DFT results

formula  system  theory  remark  result
Al solute in Ru  -  DFT-r2SCAN  -  concentration derivative of the stacking fault energy -33.702 mJ/m² per at.%; SFE of the solute-free matrix 702.062 mJ/m²; volume increase per atom of solute in solid solution 0.662 Å³
Sb_Si substitutional impurity at the NiSi(010)∥Si(001) interface  0.84×10¹⁴ per cm²  DFT-r2SCAN  the reference site may not be converged; an idealized interface; this method failed its lab check  E_seg (from bulk Si) -0.75 eV; energy to transfer the dopant from the NiSi interior to the interface -1.19 eV